At the r2SCAN meta-GGA level, the In$_{Rh}$–V$_{Rh}$ pair in fcc Rh (in the lowest-energy configuration along its migration path) (remark: the same calculation in PBEsol missed its lab check) shows a relaxation volume of 0.5 Å³.

According to r2SCAN meta-GGA, the Ni vacancy at the antiphase boundary on (110) in NiAl in Pm-3m (with a shift of 1/2[1-11], after sliding sideways from the ideal structure) has a relaxation volume (far from the fault) of -2.9 Å³.

At the DD-r2SCAN level, Ag$_{Al}$ in corundum (Al$_{2}$O$_{3}$) (minimum-energy configuration at every charge state) (remark: not checked against measurements) shows a relaxation volume (charge -2, Fermi level at the valence band top) of 14.9 Å³, a relaxation volume (charge -2, Fermi level at the conduction band bottom) of -1.2 Å³, a slope of the formation energy with tensile biaxial strain in the (001) plane (charge -2, Fermi level at the valence band top) of -649 meV/% and a slope of the formation energy with tensile strain under uniaxial stress along [100] (charge -2, Fermi level at the valence band top) of -229 meV/%.

According to DD-r2SCAN, the H$_{i}$–O$_{i}$ pair in HfZrO$_{4}$ in Pc (ordered alloy, ground-state structure in each charge state) (remark: not checked against measurements) has a relaxation volume (charge -3, Fermi level at the valence band top) of 11.2 Å³, a relaxation volume (charge -3, Fermi level at the conduction band bottom) of 4.7 Å³, a slope of the formation energy with tensile biaxial strain in the (001) plane (charge -3, Fermi level at the valence band top) of -80 meV/% and a slope of the formation energy with tensile strain under uniaxial stress along [100] (charge -3, Fermi level at the valence band top) of 74 meV/%.